Calculated properties

tetragonal SrCaZr$_{2}$O$_{6}$ in No. 123 was studied in DFT-PBE, where its average electron effective mass equals 0.49 m0.
trigonal MgZn$_{7}$S$_{6}$Se$_{2}$ in No. 156 was studied in PBEsol+D3(BJ), where its average electron effective mass equals 0.15 m0.
Within revPBE+D3(BJ), tetragonal RbTlO in No. 129 (remark: doubtful: it relaxed to a cell whose proportions differ from the given one's by over 8%) is found to have an average electron effective mass of 0.87 m0.
monoclinic Zr$_{2}$Se$_{3}$S in No. 8 (+1% (100) biaxial strain) was studied in PBE+D3(BJ) (remark: doubtful: the gap is so narrow that the bands may be inverted), where its average electron effective mass equals 0.48 m0.
trigonal MgZn$_{5}$O$_{6}$ in No. 156 (+1.6% biaxial strain in (10-10), no Poisson relaxation) was studied in vdW-DF (remark: doubtful: the differences between the cells may be largely numerical noise or rounding), where its average electron effective mass equals 0.21 m0.
Within DFT-PBEsol, tetragonal Sr$_{2}$ZrSnO$_{6}$ in No. 87 (+0.75% (001) biaxial strain) is found to have an average electron effective mass of 0.51 m0.
Within DFT (LDA), monoclinic GeSi$_{4}$ in No. 12 (+3% strain along the [010] axis, no transverse cell relaxation) is found to have an average electron effective mass of 0.30 m0.
Within DFT-PBEsol, Hf3ZrO8 in Pmm2 (-0.8% biaxial strain in the (100) plane) is found to have an average electron effective mass of 0.80 m0.
high-temperature clinoenstatite (magnesium metasilicate) in No. 15 (+1.5% biaxial strain in (001), no Poisson relaxation) was studied in DFT-PBE, where its average electron effective mass equals 0.43 m0.
Within revPBE, trigonal MgZnO$_{2}$ in No. 156 (+2% (0001) biaxial strain) is found to have an average electron effective mass of 0.24 m0.
tetragonal KLaZr$_{2}$O$_{6}$ in No. 123 was studied in DFT-PBEsol, where its average electron effective mass equals 0.57 m0.
PbHgTe2 in R3m was studied in PBE+D3(BJ) (remark: doubtful: the gap is so narrow that the bands may be inverted), where its average electron effective mass equals 0.25 m0.